Computed values

When Ag on the Hf site (AgHf) in monoclinic hafnium(IV) oxide (charge +2, spin 1/2, about C1 symmetry, nucleus: O with 1 Ag at 2.02 Å and 2 Hf at 2.16 to 2.22 Å, 2.63 Å from the atom with the most spin) is calculated with HSE, the net p spin on the atom (in its PAW sphere) is 0.038 electrons.
When the Ga-O pair (GaAl–ON) in wurtzite aluminium nitride (P6₃mc) (charge 0, spin 1/2, about Cs symmetry, nucleus: N with 4 Al at 1.89 to 1.90 Å, 3.6 Å from the atom with the most spin, mean of 2 alike) is calculated with HSE (remark: this charge is never the stable one), the net p spin on the atom (in its PAW sphere) is 0.004 electrons.
We ran HSE on Cu on the Y site (CuY) in C-type yttrium sesquioxide (charge +1, spin 1/2, on the Y site with 6 O at a mean 2.28 Å, about C1 symmetry, nucleus: O with 3 Y at 2.27 to 2.37 Å, with the most spin) and found that its net p spin on the atom (in its PAW sphere) is 0.667 electrons.
When Pd on the Ga site (PdGa) in wurtzite gallium mononitride (P6₃mc) (charge 0, spin 3/2, about C3v symmetry, nucleus: N with 4 Ga at 1.94 to 1.95 Å, 4.92 Å from the atom with the most spin, mean of 6 alike) is calculated with HSE, the net p spin on the atom (in its PAW sphere) is 0.011 electrons.
We ran HSE on the Hf-Zn pair (HfAl–ZnAl) in α-aluminum(III) oxide (R3̄c) (charge +1, spin 1/2, about C1 symmetry, nucleus: O with 3 Al at 1.84 to 1.94 Å and 1 Zn at 1.91 Å, 3.08 Å from the atom with the most spin) (remark: HSE06, which gave the structure, may spread the hole too far) and found that its net p spin on the atom (in its PAW sphere) is 0.051 electrons.
When the N-O pair (NP–OP) in zinc-blende indium monophosphide (charge 0, spin 1/2, about Cs symmetry, nucleus: N with 4 In at 2.23 to 2.25 Å, part of the defect, 2.25 Å from the atom with the most spin) is calculated with HSE, the net p spin on the atom (in its PAW sphere) is 0.052 electrons.
We ran HSE on the N-Sn pair (NAs–SnGa) in zinc-blende gallium monoarsenide (charge 0, spin 1/2, about C3v symmetry, nucleus: N with 3 Ga at 2.03 Å and 1 Sn at 2.37 Å, part of the defect and with the most spin) and found that its net p spin on the atom (in its PAW sphere) is 0.120 electrons.
We ran HSE on Co on the Mg site (CoMg) in periclase (magnesium monoxide) (charge 0, spin 3/2, about D2h symmetry, nucleus: O with 5 Mg at 2.09 to 2.10 Å and 1 Co at 2.12 Å, 2.12 Å from the atom with the most spin, mean of 2 alike) and found that its net p spin on the atom (in its PAW sphere) is 0.037 electrons.
We ran HSE on the Be-Zr pair (BeGa–ZrGa) in beta-gallium sesquioxide (C2/m) (charge +1, spin 1/2, on the Ga site with 4 O at a mean 1.84 Å and the Ga site with 6 O at a mean 2.00 Å, about C1 symmetry, nucleus: O with 1 Be at 1.87 Å and 2 Ga at 2.11 Å, with the most spin) and found that its net p spin on the atom (in its PAW sphere) is 0.722 electrons.
When Ni on the Si site (NiSi) in sinoite (disilicon dinitride oxide) (charge 0, spin 2, about C1 symmetry, nucleus: N with 2 Si at 1.69 Å and 1 Ni at 1.85 Å, 1.85 Å from the atom with the most spin) is calculated with HSE, the net p spin on the atom (in its PAW sphere) is 0.188 electrons.
We ran HSE on the Sn-Cu pair (Sn_Si–Cuᵢ) in low quartz (silicon(IV) oxide) (charge +2, spin 1/2, about C1 symmetry, nucleus: O with 1 Si at 1.67 Å, 1 Sn at 1.97 Å and 1 Cu at 2.09 Å, 2.09 Å from the atom with the most spin) and found that its net p spin on the atom (in its PAW sphere) is 0.038 electrons.
We ran HSE on Ni on B's site in BN (F-43m) (charge +1, spin 1, about Cs symmetry, nucleus: N with 3 B at 1.53 to 1.55 Å and 1 Ni at 1.77 Å, 1.77 Å from the atom with the most spin) and found that its net p spin on the atom (in its PAW sphere) is 0.187 electrons.
When the Ge-Sr pair (GeZr–SrZr) in monoclinic zirconium(IV) oxide (P2₁/c) (charge -1, spin 1/2, about C1 symmetry, nucleus: O with 1 Ge at 1.85 Å, 1 O at 2.12 Å, 1 Zr at 2.17 Å and 1 Sr at 2.54 Å, 2.12 Å from the atom with the most spin) is calculated with HSE (remark: this charge is never the stable one), the net p spin on the atom (in its PAW sphere) is 0.410 electrons.
When the La-Si pair (LaHf–SiHf) in ordered Hf₀.₅Zr₀.₅O₂ (Pc) (polar orthorhombic phase, Hf and Zr in alternate (001) planes, charge 0, spin 1/2, about C1 symmetry, nucleus: O with 2 Hf at 2.07 to 2.12 Å and 1 Zr at 2.14 Å, 2.55 Å from the atom with the most spin) is calculated with HSE (remark: a lower, rearranged state exists), the net p spin on the atom (in its PAW sphere) is 0.044 electrons.
We ran HSE on the Cu-N pair (CuZn–NO) in wurtzite zinc monoxide (P6₃mc) (charge -1, spin 1/2, about C3v symmetry, nucleus: O with 4 Zn at 1.95 to 2.03 Å, 4.91 Å from the atom with the most spin, mean of 3 alike) and found that its net p spin on the atom (in its PAW sphere) is 0.004 electrons.
When the F-Ge pair (FO–GeLa) in hexagonal lanthanum sesquioxide (P3̄m1) (charge -1, spin 1/2, on the O site with 4 La at a mean 2.39 Å, about C1 symmetry, nucleus: O with 1 Ge at 1.99 Å and 5 La at 2.63 to 2.96 Å, 1.99 Å from the atom with the most spin) is calculated with HSE (remark: this charge is never the stable one), the net p spin on the atom (in its PAW sphere) is 0.027 electrons.
We ran HSE on Ge on the Hf site (GeHf) in hafnium(IV) silicate (HfSiO₄) (I4₁/amd) (charge +1, spin 1/2, about C1 symmetry, nucleus: O with 1 Si at 1.67 Å and 1 Hf at 2.16 Å, with the most spin) and found that its net p spin on the atom (in its PAW sphere) is 0.608 electrons.
When W on In's site in InGaZnO4 (P2/m) (Ga and Zn ordered in rows, charge +1, spin 1, on the In site with 6 O at a mean 2.19 Å, about C2h symmetry, nucleus: O with 1 Ga at 1.95 Å and 3 In at 2.20 to 2.24 Å, 3.99 Å from the atom with the most spin, mean of 2 alike) is calculated with HSE (remark: sensitive to the k-mesh), the net p spin on the atom (in its PAW sphere) is 0.007 electrons.
We ran HSE on the Al-Si pair (AlGe–SiGe) in alpha-quartz germanium(IV) oxide (charge +1, spin 1, about C1 symmetry, nucleus: O with 1 Al at 1.84 Å and 1 Ge at 1.86 Å, with the most spin) and found that its net p spin on the atom (in its PAW sphere) is 0.686 electrons.
We ran HSE on the C-Ti pair (CO–TiIn) in bixbyite diindium trioxide (charge +2, spin 1/2, on the In site with 6 O at a mean 2.19 Å, about C1 symmetry, nucleus: O with 1 C at 1.37 Å and 1 Ti at 2.00 Å, 1.37 Å from the atom with the most spin) and found that its net p spin on the atom (in its PAW sphere) is 0.141 electrons.
We ran HSE on the C-O pair (CSi–OC) in 4H-carborundum (4H polytype, charge +1, spin 1/2, on the hexagonal site of C and the quasi-cubic site of Si, about Cs symmetry, nucleus: O with 3 Si at 1.83 Å, part of the defect, 2.79 Å from the atom with the most spin) and found that its net p spin on the atom (in its PAW sphere) is 0.005 electrons.
When the Ge-O pair (GeC–OC) in cubic diamond (carbon) (charge +1, spin 1/2, about Cs symmetry, nucleus: O with 2 C at 1.47 Å and 1 Ge at 1.77 Å, part of the defect, 2.09 Å from the atom with the most spin) is calculated with HSE, the net p spin on the atom (in its PAW sphere) is 0.050 electrons.